Crystal  Symmetry  System  Theory  Remark  me* [m_e]
orthorhombic AlB3N4  Pmm2, #25  6 GPa  GFN1-xTB (tight binding)  -  1.88
orthorhombic Pb3ZrTi2O9  Pmm2, #25  -  GGA-PBEsol  doubtful  1.07